First-principles data

With HISS, we obtain for monoclinic ZnHg5Se2Te4 (Cm) (at 2 GPa) a calculated VBM–CBM gap of 0.37 eV.

Calculations on rhombohedral CaGeIn4O8 (R3m) with r²SCAN yield a calculated VBM–CBM gap of 1.30 eV.